compound & space group & system & functional & remark & result \\
\hline
orthorhombic Ag$_{2}$STe(100) & Cmc2$_{1}$, no. 36 & 4.4 Å thick layer & HSE06 & - & calculated minimum direct energy gap 2.163 eV \\
monoclinic SSe$_{3}$Sr$_{4}$ & P2/c, no. 13 & Sb at the Se position (Sb$_{Se}$) (site 3 of 3), 1 of 12 replaced & PBEsol+D3(BJ) & doubtful: the moment doesn't fit the electron count, so bands are partly filled on this k-mesh & calculated maximum gap around the Fermi energy 1.587 eV; calculated energy of the lowest unoccupied state relative to the highest occupied state 0.000 eV \\
tetragonal BaFMgP & P4/nmm, no. 129 & - & HISS+SOC & - & calculated minimum direct energy gap 2.715 eV \\
In3GaAs3Sb & Pm & Cd substituting for In (next to 2 As and 2 Sb), 1 in 12 & r2SCAN+rVV10+SOC & doubtful: it includes the strain energy of another functional's geometry & ΔE$_{sub}$ 0.7 eV \\
B2 AlRh & - & Li at the Al position (Li$_{Al}$), 1 of 16 replaced & r²SCAN & - & a-axis length 2.971 Å; doped-site bond distance d$_{avg}$, averaged over the 8 nearest neighbours 2.599 Å; ΔV$_{atom}$/V$_{atom}$ -0.636 % \\
orthorhombic Cs$_{2}$Sb(010) & Pnma, no. 62 & 9.5 Å thick layer & HSE06 & doubtful & valence band maximum below the vacuum level 1.4 eV \\
tetragonal B$_{2}$CCeRh$_{2}$(100) & I4/mmm, no. 139 & 3.8 Å thick layer & PBEsol & doubtful: the average over energy may be far from the value at the Fermi level itself, and can even change the other way & density of electronic states g(E) within roughly 0.2 eV on either side of the Fermi level 1.801 states/eV per atom \\
tetragonal AgAl$_{5}$Ni$_{4}$(110) & P4/mmm, no. 123 & 6.1 Å thick layer & LDA & - & workfunction 4.8 eV \\